DFT results

Compound & Space group & Case & Method & Remark & Result & observed \\
\hline
NaGaTe2 & P-3m1 & - & HSE06 & - & computed band-gap energy 0.37 eV & - \\
2H-YCuO2 & P63/mmc & -1% biaxial strain in the (0001) plane & r2SCAN & - & computed band-gap energy 2.99 eV & unstrained YCuO2 (phase not stated): optical gap 3.5 eV \\
TiAu2 & I4/mmm & - & PBEsol+DMFT & - & maximum long-time d-shell magnetic moment in the paramagnetic phase 0.409 Bohr magnetons; max. instantaneous d moment 1.687 Bohr magnetons; m*/m_band 1.476 & - \\
trigonal MgCO3 (magnesium carbonate) & P321 & +2% axial strain along [0001] at fixed cross-section & G0W0+BSE & - & binding energy of the lowest Q = 0 exciton 3.114 eV; lowest dipole-allowed exciton energy 7.125 eV; RI at 589 nm (incl. excitons) 1.643 & unstrained MgCO3 (trigonal): refractive index 1.7 (at 589 nm, higher of two listed values) \\
In2Se & P-3m1 & - & r2SCAN & doubtful & lattice constant a 4.138 Å & - \\
cubic CoFe7 & Fm-3m & - & PBEsol+SOC & doubtful & density of states N(E) averaged over approximately EF ± 0.2 eV 1.465 states/eV per atom; largest single-site spin moment (m_max) 1.593 Bohr magnetons; maximum absolute site-resolved orbital moment m_orb 0.045 Bohr magnetons & - \\
orthorhombic ordered Sn0.375Si0.125Ge0.5 & Amm2 & (100) plane strained biaxially by -0.5% & PBEsol & - & frequency of the lowest Γ-point optical mode (negative values denote imaginary frequencies) 37.48 cm^-1 & - \\
orthorhombic Ca2Al2S5 & Ima2 & - & HSE06 & - & computed band-gap energy 2.20 eV & - \\
cubic Cs2SrOsO6 & Fm-3m & - & LDA & - & computed band-gap energy 1.06 eV & - \\
tetragonal LaRuAsO & P4/nmm & - & PBEsol+U & - & density of states N(E) averaged over approximately EF ± 0.2 eV 0.271 states/eV per atom & - \\
Si4GeSn3 & Cm & -1% uniaxial strain along [100] & r2SCAN & without LO-TO splitting & highest phonon wavenumber at q = 0 (without LO–TO splitting) 423 cm^-1 & - \\
rhombohedral Zr2AlC & R-3m & - & PBEsol & - & E_f -0.69 eV per atom & - \\
rhombohedral perovskite LaCuO3 & - & (10-10) plane strained biaxially by -1% & TM & - & density of states N(E) averaged over approximately EF ± 0.2 eV 0.267 states/eV per atom & - \\
rhombohedral ordered Cd0.25Hg0.25Zn0.5S & R3m & - & Stillinger-Weber (force field) & - & elastic constant C44 26.03 GPa; VRH Poisson's ratio 0.326; longitudinal sound velocity vl (polycrystalline) 4.842 km/s; S-wave velocity of the polycrystalline material 2.462 km/s; Debye temperature derived from elastic moduli 292.1 K & - \\
monoclinic ordered Cs2CaTe1.5S0.5 & Cm & strained +4.5% in shear between [001] and [010] & DD-r²SCANH & - & computed band-gap energy 3.94 eV & - \\
rhombohedral In6AlP5As2 & R3m & - & BEEF-vdW & - & computed band-gap energy 0.45 eV & - \\
Sc3InN4 & Pm-3m & -2% uniaxial strain along [111] & MACE-MPA-0+D3(BJ) (machine-learned potential) & - & strain energy per atom 5.365 meV/atom; uniaxial normal stress (compression negative) -7.434 GPa & - \\
Ti2TaBi & P4/mmm & - & PBEsol & without LO-TO splitting & highest phonon wavenumber at q = 0 (without LO–TO splitting) 239 cm^-1 & - \\
orthorhombic TaSi & Cmcm & - & CHGNet 0.3.0 (machine-learned potential) & - & volume 15.3 Å3/atom & - \\
orthorhombic SrTiSi2O7 & Cmcm & uniaxial strain ∥ [001]: -0.75% & HISS & - & volume 12.3 Å3/atom & - \\
rhombohedral KLaS2 (potassium lanthanum sulfide) & R-3m & uniaxial strain ∥ [1-100]: +3% & r2SCAN & without LO-TO splitting & highest phonon wavenumber at q = 0 (without LO–TO splitting) 239 cm^-1 & - \\
GaNbO4 & F-43m & -0.75% uniaxial strain along [110] & N12 & without LO-TO splitting & highest phonon wavenumber at q = 0 (without LO–TO splitting) 1021 cm^-1 & - \\
triclinic Ca2LaRuO6 & P-1 & using the Ba2LaRuO6 cell parameters & r2SCAN & doubtful: the cells may differ in a second way, such as a distortion that only some of them made, so their differences needn't come from the stated change & frequency of the lowest Γ-point optical mode (negative values denote imaginary frequencies) 103.8 cm^-1 & - \\
tetragonal ordered Cs0.5K0.5MgSb0.25As0.75 & I4mm & - & PBEsol & doubtful & average high-frequency dielectric constant 7.387; mean long-wavelength refractive index 2.718 & - \\
triclinic NbS2IBr & P-1 & - & HSE06+D3(BJ) & - & computed band-gap energy 2.21 eV & - \\
GeGa2O4 & Ama2 & - & MACE-MPA-0 (machine-learned potential) & - & modulus of rigidity (Hill average) 19.81 GPa; E_Hill 51.80 GPa; VRH Poisson's ratio 0.307; longitudinal sound velocity vl (polycrystalline) 4.102 km/s; S-wave velocity of the polycrystalline material 2.163 km/s; Debye temperature derived from elastic moduli 289.0 K & - \\
Rb6OTe2 & P-3m1 & - & r²SCAN+D3(BJ)-ATM & - & electron effective mass 0.31 m_e & - \\
cubic TaAgCo4 & F-43m & - & PBEsol+DMFT & - & maximum long-time d-shell magnetic moment in the paramagnetic phase 0.415 Bohr magnetons; max. instantaneous d moment 1.487 Bohr magnetons; m*/m_band 1.691 & - \\
rhombohedral ordered ScSbS1.5Te1.5 & R-3m & - & r²SCAN+D3(BJ) & - & E_f -1.09 eV per atom & - \\
rhombohedral KFeF6 & R-3m & - & PBEsol & - & bulk modulus K 16 GPa & - \\
monoclinic AgAuS2 & C2/m & +2% axial strain along [100] at fixed cross-section & LDA (VWN) & - & density of states N(E) averaged over approximately EF ± 0.2 eV 0.124 states/eV per atom & - \\
VNbCN & I41md & - & SevenNet-l3i5 (machine-learned potential) & without LO-TO splitting & highest phonon wavenumber at q = 0 (without LO–TO splitting) 643 cm^-1 & - \\